* β-Si₃N₄(0001) with 6.0 NH₂/nm² and 6.0 NH/nm², band of the antisymmetric Si-C stretch of CH3 bonded to Si (mixed with the rock of CH3 bonded to Si; the lower in wavenumber of 2 such; one mode per cell) at the reacting site after the step N-H* + SiMe3(NMe2) → N-SiMe2(NMe2)* + CH4, A_cell = 1.5 nm²: r²SCAN+rVV10 (remark: not checked against measurements; the product may have lower forms) out-of-plane IR intensity per cell 0.0 km/mol
* clean monoclinic HfO₂(1̄11) surface, band of the umbrella of CH3 bonded to Si (3 modes per cell) at the reacting site after the step SiMe3Cl → SiMe3* + Cl*, A_cell = 1.3 nm²: PBEsol (remark: not checked against measurements; the product may have lower forms) out-of-plane IR intensity per cell 23 km/mol
* adsorbate-free Ru(0001), band of the bend of CH bonded to two C and two Ru (mixed with the skeletal bend at CH bonded to two C and two Ru; bend of CH bonded to two C and Ru; the lower in wavenumber of 2 such; one mode per cell) at the reacting site after the step RuCp2 → Ru(C5H5)* + C5H5*, A_cell = 1.0 nm²: rev-vdW-DF2 (remark: not checked against measurements; the product may have lower forms) out-of-plane IR intensity per cell 2.0 km/mol
* α-cristobalite SiO2(101) with 4.9 single silanols per nm², band of the C-O stretch of CO bonded to Ru (the higher in wavenumber of 2 such; one mode per cell) at the reacting site after the step Ru(chd)(CO)3 → Ru(chd)(CO)2* + CO (chd = 1,3-cyclohexadiene), 1.6 nm² cell: rev-vdW-DF2 (remark: not checked against measurements; the product may have lower forms) out-of-plane IR intensity per cell 81 km/mol
* a-InGaZnO₄ (6.9 OH/nm²), band of the O-H stretch of OH bonded to Al and In (one mode per cell) at the reacting site before the step O-H* + O-AlMe2* → (O)2AlMe* + CH4 (earlier: AlMe3 monomer binds at O-H and loses Me as CH4), A_cell = 1.2 nm²: PBEsol (remark: not checked against measurements; one small patch, and a learned potential made the glass) out-of-plane IR intensity per cell 21 km/mol
* Si(110) covered with hydrogen except at the reacting site, band of the Si-C stretch of CH3 bonded to Si (one mode per cell) at the reacting site after the step SiH3CH3(g) → SiH3* + CH3* (at two bonded surface atoms (bare Si and bare Si)), A_cell = 1.3 nm²: PBEsol (remark: not checked against measurements; the product may have lower forms) out-of-plane IR intensity per cell 0.8 km/mol
* bare GaN(101̄0) surface, band of the rock of CH3 bonded to Si (mixed with the antisymmetric Si-C stretch of CH3 bonded to Si; the 2nd highest in wavenumber of 3 such; one mode per cell) at the reacting site after the step SiMe3(NMe2) → SiMe3* + NMe2*, A_cell = 1.0 nm²: PBEsol (remark: not checked against measurements; the product may have lower forms; rough, from few k-points) in-plane infrared intensity I_x + I_y per cell 53 km/mol
* adsorbate-free Mo(110), band of the antisymmetric C-H stretch of CH3 bonded to three Mo (one mode per cell) at the reacting site after the step OMe* → O* + CH3* (earlier: OMe is adsorbed alone), A_cell = 1.1 nm²: rev-vdW-DF2 (remark: not checked against measurements; the product may have lower forms) out-of-plane IR intensity per cell 0.0 km/mol